First-principles data

When HF attack on cluster-modeled low-k organosilicate (SiF<sub>3</sub>-CH<sub>3</sub>) in water with Si-C bond rupture (plus 6 explicit H2O, etchant conc. 1 M, proceeding associatively) is calculated with ωB97M-V/SMD//B3LYP-D4 (remark: this method missed its lab check), the Gibbs free energy of the reactant complex relative to the separated reactants at 25 °C is 30.3 kJ mol⁻¹, the ΔG at 25 °C from the separated reactants to the first transition state (Si–F bond formation with hydrogen transfer) is 43.3 kJ mol⁻¹, the ΔG for forming the first intermediate, an adduct, from the separate reactants at 25 °C is 11.7 kJ mol⁻¹, the free energy of the second transition state (formation of the Si–O bond) relative to the isolated reactants at 25 °C is 52.9 kJ mol⁻¹, the ΔG of the second intermediate vs. separated reactants (adduct, 25 °C) is 38.9 kJ mol⁻¹ and the Gibbs energy of the third transition state relative to the separated reactants (Si-C breaks and H transfer, 25 °C) is 140.1 kJ/mol.
We ran PBE0-D3(BJ)/SMD//B3LYP-D4 on the aqueous cleavage of the Si-N bond of Si(NH2)2F-NHSiH3 (a cluster model of silicon nitride) by F⁻ with NH4⁺ (3 further explicit waters, etchant at 1 mol/L, its parts already together, associative path) (remark: this method missed its lab check) and found that its Gibbs free energy of the reactant complex relative to the separated reactants at 25 °C is 14.8 kJ mol⁻¹, its free energy of the Si–F bond-forming transition state TS1 relative to the isolated reactants at 25 °C is 35.0 kJ mol⁻¹, its ΔG for forming the first intermediate, an adduct, from the separate reactants at 25 °C is 6.8 kJ mol⁻¹, its ΔG of TS2 vs. separated reactants (H transfer, 25 °C) is 26.0 kJ mol⁻¹, its ΔG of the second intermediate vs. separated reactants (adduct, 25 °C) is 22.4 kJ mol⁻¹ and its Gibbs free energy of TS3 (Si-N bond cleavage) relative to the separated reactants at 25 °C is 30.5 kJ mol⁻¹.
We ran r2SCAN-D4/SMD//B3LYP-D4 on the aqueous cleavage of the Si-C bond of Si(OH)3-CH2SiH3 (a cluster model of SiC or SiCO) by water (helped by ethylenediamine) (3 further explicit waters, etchant at 1 mol/L, associative path) (remark: this method missed its lab check) and found that its Gibbs free energy of the reactant complex relative to the separated reactants at 25 °C is -3.4 kJ mol⁻¹, its ΔG at 25 °C from the separated reactants to the first transition state (Si–O bond formation with hydrogen transfer) is 52.8 kJ mol⁻¹, its G<sub>rel</sub> of the intermediate (adduct, 25 °C, separated reactants as reference) is 44.6 kJ mol⁻¹, its ΔG of TS2 vs. separated reactants (Si–C cleavage + H transfer, 25 °C) is 107.3 kJ mol⁻¹ and its G(product complex) − G(separated reactants) at 25 °C is -86.0 kJ mol⁻¹.
When the wet-etch reaction in which liquid water breaks the Si-Si bond of silicon modeled as a Si(OH)F<sub>2</sub>-SiH<sub>3</sub> cluster (associative pathway in pure water, 3 extra explicit H2O) is calculated with DLPNO-CCSD(T)/CBS//B3LYP-D4 plus ωB97M-V/SMD solvation (remark: this method missed its lab check), the Gibbs free energy of the reactant complex relative to the separated reactants at 25 °C is 16.9 kJ mol⁻¹, the ΔG<sub>TS1</sub> vs. isolated reactants (Si–O bond making plus 2 H transfers, T = 25 °C) is 69.4 kJ mol⁻¹, the G<sub>rel</sub> of the intermediate (adduct, 25 °C, separated reactants as reference) is 44.9 kJ mol⁻¹, the second transition-state free energy at 25 °C for silicon–silicon bond cleavage with 3 hydrogen transfers, referenced to infinitely separated reactants is 107.8 kJ mol⁻¹ and the G(product complex) − G(separated reactants) at 25 °C is -102.7 kJ mol⁻¹.
We ran ωB97M-V/C-PCM//B3LYP-D4 on the aqueous cleavage of the Si-C bond of Si(OH)3-CH2SiH3 (a cluster model of SiC or SiCO) by OH⁻ (2 further explicit waters, etchant at 1 mol/L, associative path) (remark: this method missed its lab check) and found that its Gibbs free energy of the reactant complex relative to the separated reactants at 25 °C is -20.9 kJ mol⁻¹, its free energy of the Si–O bond-forming transition state TS1 relative to the isolated reactants at 25 °C is 28.0 kJ mol⁻¹, its G<sub>rel</sub> of the intermediate (adduct, 25 °C, separated reactants as reference) is 11.2 kJ mol⁻¹, its ΔG of TS2 vs. separated reactants (Si–C cleavage + H transfer, 25 °C) is 65.5 kJ mol⁻¹ and its G(product complex) − G(separated reactants) at 25 °C is -94.3 kJ mol⁻¹.
We ran LC-ωPBE-D3(BJ)/SMD//B3LYP-D4 on Si-Ge hydrolysis aided by H2NCH2CH2NH2 (aqueous, SiGe modeled as the cluster Si(GeH<sub>3</sub>)(OH)<sub>2</sub>-GeH<sub>3</sub>) (plus 3 explicit H2O, etchant conc. 1 M, proceeding associatively) (remark: this method missed its lab check) and found that its Gibbs free energy of the reactant complex relative to the separated reactants at 25 °C is -4.0 kJ mol⁻¹, its ΔG at 25 °C from the separated reactants to the first transition state (Si–O bond formation with hydrogen transfer) is 42.4 kJ mol⁻¹, its ΔG for forming the first intermediate, an adduct, from the separate reactants at 25 °C is 30.9 kJ mol⁻¹, its relative Gibbs energy ΔG of INT2 (bond cleaved, incoming group bound to the central atom, 25 °C, separated reactants as zero) is -7.8 kJ mol⁻¹, its G(TS3, H transfer) − G(isolated reactants) at 25 °C is 4.0 kJ mol⁻¹ and its G(product complex) − G(separated reactants) at 25 °C is -92.2 kJ mol⁻¹.
When Si-Ge bond oxidation in an aqueous medium with H<sub>2</sub>O<sub>2</sub> as the oxidizing agent (SiGe represented by a Si(GeH<sub>3</sub>)(OH)<sub>2</sub>-GeH<sub>3</sub> cluster) (explicit solvation by 3 extra waters, 1 molar etchant, oxidation in more than one elementary step) is calculated with ωB97M-V/SMD//B3LYP-D4 (remark: this method missed its lab check), the Gibbs free energy of the reactant complex relative to the separated reactants at 25 °C is 21.1 kJ mol⁻¹, the ΔG at 25 °C from the separated reactants to the first transition state (Si–O bond formation with hydrogen transfer) is 69.5 kJ mol⁻¹, the G<sub>rel</sub> of the intermediate (adduct, 25 °C, separated reactants as reference) is 68.4 kJ mol⁻¹, the Gibbs energy of the second transition state relative to the separated reactants (Ge-O forms, Si-Ge breaks, O-O breaks and 2 H transfers, 25 °C) is 99.2 kJ/mol and the G(product complex) − G(separated reactants) at 25 °C is -455.1 kJ mol⁻¹.
We ran ωB97M-V/C-PCM//B3LYP-D4 on the Si–N bond-breaking reaction between OH⁻ and a cluster mimicking silicon nitride (SiH(OH)<sub>2</sub>-NHSiH<sub>3</sub>) under aqueous conditions (plus 3 explicit H2O, etchant conc. 1 M, proceeding associatively) (remark: this method missed its lab check) and found that its Gibbs free energy of the reactant complex relative to the separated reactants at 25 °C is -7.7 kJ mol⁻¹, its ΔG<sub>TS1</sub> vs. isolated reactants (Si–O bond making plus 2 H transfers, T = 25 °C) is 34.9 kJ mol⁻¹, its ΔG for forming the first intermediate, an adduct, from the separate reactants at 25 °C is 9.0 kJ mol⁻¹, its ΔG of TS2 vs. separated reactants (H transfer, 25 °C) is 39.8 kJ mol⁻¹, its ΔG of the second intermediate vs. separated reactants (adduct, 25 °C) is 35.1 kJ mol⁻¹ and its G(product complex) − G(separated reactants) at 25 °C is -38.7 kJ mol⁻¹.
We ran ωB97M-V/C-PCM//B3LYP-D4 on the aqueous cleavage of the Ge-F bond of Ge(OH)3-F by H2O2 (keeping its O-O bond) (plus 3 explicit H2O, etchant conc. 1 M, proceeding associatively) (remark: this method missed its lab check) and found that its Gibbs free energy of the reactant complex relative to the separated reactants at 25 °C is 17.3 kJ mol⁻¹, its free energy of the Ge–O bond-forming transition state TS1 relative to the isolated reactants at 25 °C is 26.5 kJ mol⁻¹, its ΔG for forming the first intermediate, an adduct, from the separate reactants at 25 °C is 18.4 kJ mol⁻¹, its ΔG of the second intermediate vs. separated reactants (adduct, 25 °C) is 26.4 kJ mol⁻¹, its ΔG(separated reactants → TS3, 25 °C) for Ge–F cleavage coupled with 2 H transfers is 48.3 kJ mol⁻¹ and its G(product complex) − G(separated reactants) at 25 °C is 43.3 kJ mol⁻¹.
When the aqueous cleavage of the Si-O bond of Si-OH at a corner of the cube Si8O12, whose other corners bear H (a cluster model of SiO2) by HF2⁻ (3 further explicit waters, etchant at 1 mol/L, associative path) is calculated with ωB97M-V/C-PCM//B3LYP-D4 (remark: this method missed its lab check), the Gibbs free energy of the reactant complex relative to the separated reactants at 25 °C is 19.9 kJ mol⁻¹, the G<sub>rel</sub> of the intermediate (adduct, 25 °C, separated reactants as reference) is 11.8 kJ mol⁻¹, the ΔG of TS2 vs. separated reactants (Si–O cleavage, 25 °C) is 59.8 kJ mol⁻¹ and the G(product complex) − G(separated reactants) at 25 °C is -24.6 kJ mol⁻¹.
When the aqueous cleavage of the Si-N bond of Si(OH)2-NH in the ring Si(OH)2NH(SiH2NH) (a cluster model of silicon nitride) by water (associative pathway in pure water, 3 extra explicit H2O) is calculated with r2SCAN-D4/SMD//B3LYP-D4 (remark: this method missed its lab check), the Gibbs free energy of the reactant complex relative to the separated reactants at 25 °C is 6.8 kJ mol⁻¹, the free energy of the Si–O bond-forming transition state TS1 relative to the isolated reactants at 25 °C is 34.0 kJ mol⁻¹, the G<sub>rel</sub> of the intermediate (adduct, 25 °C, separated reactants as reference) is 22.0 kJ mol⁻¹ and the G(product complex) − G(separated reactants) at 25 °C is -102.3 kJ mol⁻¹.
When aqueous-phase silicon–nitrogen bond hydrolysis assisted by H<sub>3</sub>PO<sub>4</sub> in silicon nitride modeled as the Si(NH<sub>2</sub>)<sub>2</sub>(OH)-NHSiH<sub>3</sub> cluster (plus 3 explicit H2O, etchant conc. 1 M, proceeding associatively) is calculated with ωB97M-V/C-PCM//B3LYP-D4 (remark: this method missed its lab check), the Gibbs free energy of the reactant complex relative to the separated reactants at 25 °C is -1.6 kJ mol⁻¹, the ΔG for forming the first intermediate, an adduct, from the separate reactants at 25 °C is -36.4 kJ mol⁻¹, the free energy at 25 °C of the second activated complex (2 hydrogen transfers) relative to the sum of the individual reactant free energies is -16.0 kJ mol⁻¹, the ΔG of the second intermediate vs. separated reactants (adduct, 25 °C) is -49.8 kJ mol⁻¹, the ΔG(TS3, Si–O formation) vs. separated reactants at 25 °C is -18.3 kJ mol⁻¹ and the Gibbs free energy of the third intermediate (adduct) relative to the separated reactants at 25 °C is -28.7 kJ mol⁻¹.
We ran r2SCAN-D4/SMD//B3LYP-D4 on the Si–Ge bond-breaking reaction in the etching of SiGe by aqueous HF<sub>2</sub>⁻ with NH<sub>4</sub>⁺, modeled by the SiH<sub>2</sub>(GeH<sub>3</sub>)-GeH<sub>3</sub> cluster (associative mechanism, 3 additional explicit waters, preformed etchant complex at 1 mol/L) (remark: this method missed its lab check) and found that its Gibbs free energy of the reactant complex relative to the separated reactants at 25 °C is 28.5 kJ mol⁻¹, its ΔG<sub>TS1</sub> vs. isolated reactants (Si–F bond making plus 2 H transfers, T = 25 °C) is 73.8 kJ mol⁻¹, its ΔG for forming the first intermediate, an adduct, from the separate reactants at 25 °C is 59.0 kJ mol⁻¹, its relative Gibbs energy ΔG of INT2 (bond cleaved, incoming group bound to the central atom, 25 °C, separated reactants as zero) is 84.8 kJ mol⁻¹, its G(Int3) − G(separated reactants) at 25 °C (Int3: bond cleaved, new group on the centre) is 78.3 kJ mol⁻¹ and its G(product complex) − G(separated reactants) at 25 °C is -37.7 kJ mol⁻¹.
When the aqueous cleavage of the Ge-Ge bond of Ge(GeH3)(OH)2-GeH3 (a cluster model of germanium) by HF with H3O⁺ (associative mechanism, 3 additional explicit waters, preformed etchant complex at 1 mol/L) is calculated with r2SCAN-D4/SMD//B3LYP-D4 (remark: this method missed its lab check), the Gibbs free energy of the reactant complex relative to the separated reactants at 25 °C is 2.4 kJ mol⁻¹, the ΔG<sub>TS1</sub> vs. isolated reactants (Ge–F bond making plus 2 H transfers, T = 25 °C) is 31.1 kJ mol⁻¹, the ΔG for forming the first intermediate, an adduct, from the separate reactants at 25 °C is 10.4 kJ mol⁻¹, the second transition-state free energy at 25 °C for germanium–germanium bond cleavage with 2 hydrogen transfers, referenced to infinitely separated reactants is 138.9 kJ mol⁻¹, the relative Gibbs energy ΔG of INT2 (bond cleaved, incoming group bound to the central atom, 25 °C, separated reactants as zero) is 131.0 kJ mol⁻¹ and the G(product complex) − G(separated reactants) at 25 °C is -4.0 kJ mol⁻¹.
When the aqueous cleavage of the Si-C bond of Si(OH)3-CH2NH2 (a cluster model of a low-k film, as made or after a plasma) by OH⁻ (plus 3 explicit H2O, etchant conc. 1 M, proceeding associatively) is calculated with LC-ωPBE-D3(BJ)/SMD//B3LYP-D4 (remark: this method missed its lab check), the Gibbs free energy of the reactant complex relative to the separated reactants at 25 °C is -5.7 kJ mol⁻¹, the free energy of the Si–O bond-forming transition state TS1 relative to the isolated reactants at 25 °C is 75.2 kJ mol⁻¹, the G<sub>rel</sub> of the intermediate (adduct, 25 °C, separated reactants as reference) is 44.6 kJ mol⁻¹, the ΔG of TS2 vs. separated reactants (Si–C cleavage + H transfer, 25 °C) is 102.0 kJ mol⁻¹ and the G(product complex) − G(separated reactants) at 25 °C is -117.9 kJ mol⁻¹.
We ran ωB97M-V/C-PCM//B3LYP-D4 on the reaction in water in which HF, acting with HCl, cleaves the Si–O bond of a Si(OSiH<sub>3</sub>)<sub>3</sub>-OH cluster used to model SiO<sub>2</sub> (associative mechanism, 3 additional explicit waters, preformed etchant complex at 1 mol/L) (remark: this method missed its lab check) and found that its Gibbs free energy of the reactant complex relative to the separated reactants at 25 °C is 24.8 kJ mol⁻¹, its ΔG at 25 °C from the separated reactants to the first transition state (Si–F bond formation with hydrogen transfer) is 71.2 kJ mol⁻¹, its ΔG for forming the first intermediate, an adduct, from the separate reactants at 25 °C is 51.0 kJ mol⁻¹, its ΔG of the second intermediate vs. separated reactants (adduct, 25 °C) is 42.9 kJ mol⁻¹, its Gibbs free energy of the third intermediate (adduct) relative to the separated reactants at 25 °C is 36.9 kJ mol⁻¹ and its G(INT4, adduct) − G(separated reactants) at 25 °C is 38.8 kJ mol⁻¹.
When Si–O bond cleavage in Si(OH)<sub>2</sub>F-OH by F⁻ in aqueous solution (plus 3 explicit H2O, etchant conc. 1 M, proceeding associatively) is calculated with DLPNO-CCSD(T)/CBS//B3LYP-D4 plus ωB97M-V/SMD solvation (remark: this method missed its lab check), the Gibbs free energy of the reactant complex relative to the separated reactants at 25 °C is 10.1 kJ mol⁻¹, the free energy of the Si–F bond-forming transition state TS1 relative to the isolated reactants at 25 °C is 22.9 kJ mol⁻¹, the G<sub>rel</sub> of the intermediate (adduct, 25 °C, separated reactants as reference) is -1.6 kJ mol⁻¹, the Gibbs energy of the Si–O cleavage/H-transfer transition state TS2 at 25 °C relative to the reactants at infinite separation is 77.7 kJ mol⁻¹ and the G(product complex) − G(separated reactants) at 25 °C is -0.7 kJ mol⁻¹.
We ran LC-ωPBE-D3(BJ)/SMD//B3LYP-D4 on aqueous-phase scission of the indium–oxygen bond in In(OH)F(H<sub>2</sub>O)-OIn(OH)<sub>2</sub>(H<sub>2</sub>O) (a molecular model for In<sub>2</sub>O<sub>3</sub>) by H<sub>2</sub>O<sub>2</sub> (whose oxygen–oxygen bond stays intact) (1 M etchant, 3 more waters treated explicitly, bond from the metal to the incoming group forms first) (remark: this method missed its lab check; includes the metal's uptake of water; the metal may hold too few waters; forms with a further bridge, which can be much lower, were left out) and found that its Gibbs free energy of the reactant complex relative to the separated reactants at 25 °C is -38.5 kJ mol⁻¹, its free energy of the In–O bond-forming transition state TS1 relative to the isolated reactants at 25 °C is -9.4 kJ mol⁻¹, its free energy of intermediate 1 (bond not yet cleaved, new ligand other than water bound to the metal) at 25 °C with respect to the separated reactants is -33.2 kJ mol⁻¹, its Gibbs free energy of the second intermediate (bond intact, new non-water ligand on the metal) relative to the separated reactants at 25 °C is -43.9 kJ mol⁻¹, its Gibbs free energy change from the isolated reactants to the third transition state (coupled In-O cleavage and H transfer) at 25 °C is 8.0 kJ mol⁻¹ and its G(product complex) − G(separated reactants) at 25 °C is -17.3 kJ mol⁻¹.
We ran ωB97M-V/C-PCM//B3LYP-D4 on H<sub>3</sub>O⁺-assisted Si–N bond scission by HF in water at a corner Si(NH<sub>2</sub>)-NH unit of the silicon nitride cage cluster Si<sub>4</sub>(NH)<sub>6</sub> with its remaining corners capped by H (microsolvated by 3 additional H2O, c(preassociated etchant) = 1 mol/L, direct path without an adduct) (remark: this method missed its lab check) and found that its Gibbs free energy of the reactant complex relative to the separated reactants at 25 °C is -37.8 kJ mol⁻¹, its free energy of activation for Si–F bond formation with Si–N bond cleavage and 2 hydrogen transfers at 25 °C, measured from the isolated reactants is -18.2 kJ mol⁻¹ and its G(product complex) − G(separated reactants) at 25 °C is -192.0 kJ mol⁻¹.
When Si–O bond cleavage in Si(OSiH<sub>3</sub>)<sub>3</sub>-OH (SiO<sub>2</sub> cluster model) by HO<sub>2</sub>⁻ in aqueous solution with the anion's O–O bond left intact (plus 3 explicit H2O, etchant conc. 1 M, proceeding associatively) is calculated with PBE0-D3(BJ)/SMD//B3LYP-D4 (remark: this method missed its lab check), the Gibbs free energy of the reactant complex relative to the separated reactants at 25 °C is -18.3 kJ mol⁻¹, the free energy of the Si–O bond-forming transition state TS1 relative to the isolated reactants at 25 °C is 28.3 kJ mol⁻¹, the G<sub>rel</sub> of the intermediate (adduct, 25 °C, separated reactants as reference) is 8.5 kJ mol⁻¹, the Gibbs energy of the Si–O cleavage/H-transfer transition state TS2 at 25 °C relative to the reactants at infinite separation is 61.2 kJ mol⁻¹ and the G(product complex) − G(separated reactants) at 25 °C is 11.3 kJ mol⁻¹.
We ran PBE0-D3(BJ)/SMD//B3LYP-D4 on the Ge-O hydrolysis step in acidic wet etching of GeO<sub>2</sub> (modeled by the GeCl<sub>2</sub>(OH)-OGeH<sub>3</sub> cluster) with aqueous H<sub>3</sub>O⁺ (plus 3 explicit H2O, etchant conc. 1 M, proceeding associatively) (remark: this method missed its lab check) and found that its Gibbs free energy of the reactant complex relative to the separated reactants at 25 °C is 25.0 kJ mol⁻¹, its free energy of the Ge–O bond-forming transition state TS1 relative to the isolated reactants at 25 °C is 53.1 kJ mol⁻¹, its ΔG for forming the first intermediate, an adduct, from the separate reactants at 25 °C is 51.6 kJ mol⁻¹, its ΔG of the second intermediate vs. separated reactants (adduct, 25 °C) is 49.0 kJ mol⁻¹, its Gibbs free energy of the third intermediate (adduct) relative to the separated reactants at 25 °C is 44.5 kJ mol⁻¹ and its relative Gibbs energy of TS4 (Ge-O bond breaking, 25 °C, separated reactants set to zero) is 58.3 kJ mol⁻¹.
When Si-N bond breaking by H2O (aqueous, Si3N4 cluster model Si(NH<sub>2</sub>)<sub>3</sub>-NHSiH<sub>3</sub>) (associative pathway in pure water, 3 extra explicit H2O) is calculated with ωB97M-V/SMD//B3LYP-D4 (remark: this method missed its lab check), the Gibbs free energy of the reactant complex relative to the separated reactants at 25 °C is 13.5 kJ mol⁻¹, the free energy of the Si–O bond-forming transition state TS1 relative to the isolated reactants at 25 °C is 77.1 kJ mol⁻¹, the ΔG for forming the first intermediate, an adduct, from the separate reactants at 25 °C is -5.3 kJ mol⁻¹, the ΔG of TS2 vs. separated reactants (H transfer, 25 °C) is 39.0 kJ mol⁻¹, the ΔG of the second intermediate vs. separated reactants (adduct, 25 °C) is 31.9 kJ mol⁻¹ and the Gibbs free energy of the third intermediate (adduct) relative to the separated reactants at 25 °C is 15.6 kJ mol⁻¹.
We ran LC-ωPBE-D3(BJ)/SMD//B3LYP-D4 on Si–Si bond scission in SiH(SiH<sub>3</sub>)<sub>2</sub>-SiH<sub>3</sub> (Si cluster model) by aqueous HF in the presence of HCl (microsolvated by 3 additional H2O, c(preassociated etchant) = 1 mol/L, direct path without an adduct) (remark: this method missed its lab check) and found that its Gibbs free energy of the reactant complex relative to the separated reactants at 25 °C is 26.3 kJ mol⁻¹, its Gibbs energy of activation Δ‡G at 25 °C referenced to the separated reactants (Si–F bond making, Si–Si bond breaking, 2 hydrogen transfers) is 142.0 kJ mol⁻¹ and its G(product complex) − G(separated reactants) at 25 °C is -37.3 kJ mol⁻¹.
We ran LC-ωPBE-D3(BJ)/SMD//B3LYP-D4 on the aqueous oxidation of the Ge-Ge bond of GeH2(GeH3)-GeH3 (a cluster model of germanium) by peracetic acid (3 further explicit waters, etchant at 1 mol/L, one-step oxidation) (remark: this method missed its lab check) and found that its Gibbs free energy of the reactant complex relative to the separated reactants at 25 °C is 18.9 kJ mol⁻¹, its Gibbs energy of the transition state relative to the separated reactants (2 Ge-O bonds form, Ge-Ge breaks and O-O breaks, 25 °C) is 183.4 kJ/mol and its G(product complex) − G(separated reactants) at 25 °C is -330.7 kJ mol⁻¹.
We ran ωB97M-V/SMD//B3LYP-D4 on the reaction in which H<sub>2</sub>O<sub>2</sub> oxidizes the Si-Si bond of the silicon model cluster Si(SiH<sub>3</sub>)<sub>2</sub>(OH)-SiH<sub>3</sub> in water (1 further explicit water, etchant at 1 mol/L, multistep oxidation) (remark: this method missed its lab check) and found that its Gibbs free energy of the reactant complex relative to the separated reactants at 25 °C is 27.9 kJ mol⁻¹, its ΔG<sub>TS1</sub> vs. isolated reactants (Si–O bond making plus 2 H transfers, T = 25 °C) is 117.0 kJ mol⁻¹, its G<sub>rel</sub> of the intermediate (adduct, 25 °C, separated reactants as reference) is 100.7 kJ mol⁻¹, its free energy of the second transition state (formation of the Si-O bond, cleavage of the Si-Si and O-O bonds and 2 hydrogen transfers) with respect to the isolated reactants at 25 °C is 123.0 kJ mol⁻¹ and its G(product complex) − G(separated reactants) at 25 °C is -499.8 kJ mol⁻¹.
We ran PBE0-D3(BJ)/SMD//B3LYP-D4 on the aqueous cleavage of the Si-N bond of Si(NH2)3-N(CH3)SiH3 (a cluster model of SiCN) by HF2⁻ (3 further explicit waters, etchant at 1 mol/L, associative path) (remark: this method missed its lab check) and found that its Gibbs free energy of the reactant complex relative to the separated reactants at 25 °C is 13.6 kJ mol⁻¹, its free energy of the Si–F bond-forming transition state TS1 relative to the isolated reactants at 25 °C is 42.1 kJ mol⁻¹, its ΔG for forming the first intermediate, an adduct, from the separate reactants at 25 °C is -15.8 kJ mol⁻¹, its ΔG of the second intermediate vs. separated reactants (adduct, 25 °C) is 43.6 kJ mol⁻¹, its Gibbs free energy of the third intermediate (adduct) relative to the separated reactants at 25 °C is 5.6 kJ mol⁻¹ and its relative Gibbs energy of TS4 (Si-N bond breaking, 25 °C, separated reactants set to zero) is 19.6 kJ mol⁻¹.
We ran ωB97M-V/SMD//B3LYP-D4 on the aqueous oxidation of the Si-Si bond of Si(OH)3-SiH3 (a cluster model of silicon) by H2O2 with HF (3 further explicit waters, etchant at 1 mol/L, its parts already together, multistep oxidation) (remark: this method missed its lab check) and found that its Gibbs free energy of the reactant complex relative to the separated reactants at 25 °C is 16.2 kJ mol⁻¹, its ΔG at 25 °C from the separated reactants to the first transition state (Si–O bond formation with hydrogen transfer) is 69.0 kJ mol⁻¹, its G<sub>rel</sub> of the intermediate (adduct, 25 °C, separated reactants as reference) is 66.1 kJ mol⁻¹, its free energy of the second transition state (formation of the Si-O bond, cleavage of the Si-Si and O-O bonds and 2 hydrogen transfers) with respect to the isolated reactants at 25 °C is 98.6 kJ mol⁻¹ and its G(product complex) − G(separated reactants) at 25 °C is -539.7 kJ mol⁻¹.
We ran ωB97M-V/C-PCM//B3LYP-D4 on F⁻ attack on a MoO<sub>2</sub>(OH)-OMoO<sub>2</sub>OH cluster representing MoO<sub>3</sub> with Mo–O bond rupture in aqueous medium (1 M etchant, 3 more waters treated explicitly, bond from the metal to the incoming group forms first) (remark: this method missed its lab check; includes the metal's uptake of water; the metal may hold too few waters; forms with a further bridge, which can be much lower, were left out) and found that its Gibbs free energy of the reactant complex relative to the separated reactants at 25 °C is -47.0 kJ mol⁻¹, its ΔG at 25 °C from the separated reactants to the first transition state (Mo–F bond formation with hydrogen transfer) is -29.8 kJ mol⁻¹, its Gibbs energy with respect to the infinitely separated reactants of the intermediate with the bond intact and a new group other than water coordinated to the metal at 25 °C is -60.3 kJ mol⁻¹ and its G(product complex) − G(separated reactants) at 25 °C is -33.5 kJ mol⁻¹.
We ran ωB97M-V/C-PCM//B3LYP-D4 on aqueous-phase scission of the germanium–oxygen bond in Ge(OH)<sub>3</sub>-OGeH<sub>3</sub> (a molecular model for GeO<sub>2</sub>) by H<sub>2</sub>O<sub>2</sub> (whose oxygen–oxygen bond stays intact) (plus 3 explicit H2O, etchant conc. 1 M, proceeding associatively) (remark: this method missed its lab check) and found that its Gibbs free energy of the reactant complex relative to the separated reactants at 25 °C is 18.3 kJ mol⁻¹, its ΔG for forming the first intermediate, an adduct, from the separate reactants at 25 °C is 39.8 kJ mol⁻¹, its ΔG of TS2 vs. separated reactants (H transfer, 25 °C) is 52.4 kJ mol⁻¹, its ΔG of the second intermediate vs. separated reactants (adduct, 25 °C) is 49.5 kJ mol⁻¹, its Gibbs free energy of the third intermediate (adduct) relative to the separated reactants at 25 °C is 32.4 kJ mol⁻¹ and its relative Gibbs energy of TS4 (Ge-O bond breaking, 25 °C, separated reactants set to zero) is 39.4 kJ mol⁻¹.
When OH⁻-induced aluminum–nitrogen bond scission in [Al(OH)<sub>3</sub>–NH<sub>2</sub>]⁻(aq) (a molecular model of AlN under basic conditions) (hydrolysis reaction, 3 additional explicit waters, etchant concentration 1 mol/L) is calculated with LC-ωPBE-D3(BJ)/SMD//B3LYP-D4 (remark: this method missed its lab check; continuum solvation is poor at so high a charge; includes the metal's uptake of water; the metal may hold too few waters), the Gibbs free energy of the reactant complex relative to the separated reactants at 25 °C is -5.5 kJ mol⁻¹, the relative Gibbs free energy of the Al–N cleavage TS at 25 °C (separated reactants = 0) is 3.5 kJ mol⁻¹ and the G(product complex) − G(separated reactants) at 25 °C is -22.5 kJ mol⁻¹.
When the aqueous cleavage of the Al-N bond of Al(OH)2(H2O)-NHAl(OH)2(H2O) (a cluster model of AlN) by HF with H3O⁺ (3 further explicit waters, etchant at 1 mol/L, its parts already together, a path on which the metal first binds the new group) is calculated with r2SCAN-D4/SMD//B3LYP-D4 (remark: this method missed its lab check; includes the metal's uptake of water; the metal may hold too few waters; forms with a further bridge, which can be much lower, were left out), the Gibbs free energy of the reactant complex relative to the separated reactants at 25 °C is -74.8 kJ mol⁻¹, the ΔG at 25 °C from the separated reactants to the first transition state (Al–F bond formation with hydrogen transfer) is -21.4 kJ mol⁻¹, the Gibbs energy with respect to the infinitely separated reactants of the intermediate with the bond intact and a new group other than water coordinated to the metal at 25 °C is -102.5 kJ mol⁻¹, the Gibbs energy of the Al–N cleavage/H-transfer transition state TS2 at 25 °C relative to the reactants at infinite separation is -30.5 kJ mol⁻¹ and the G(product complex) − G(separated reactants) at 25 °C is -129.4 kJ mol⁻¹.
When Si–O scission in Si(OH)<sub>3</sub>-OH by HCl(aq) (associative mechanism, 3 additional explicit waters, preformed etchant complex at 1 mol/L) is calculated with PBE0-D3(BJ)/SMD//B3LYP-D4 (remark: this method missed its lab check), the Gibbs free energy of the reactant complex relative to the separated reactants at 25 °C is 8.8 kJ mol⁻¹, the ΔG<sub>TS1</sub> vs. isolated reactants (Si–Cl bond making plus 2 H transfers, T = 25 °C) is 58.3 kJ mol⁻¹, the G<sub>rel</sub> of the intermediate (adduct, 25 °C, separated reactants as reference) is 57.4 kJ mol⁻¹, the ΔG of TS2 vs. separated reactants (Si–O cleavage, 25 °C) is 78.8 kJ mol⁻¹ and the G(product complex) − G(separated reactants) at 25 °C is 38.3 kJ mol⁻¹.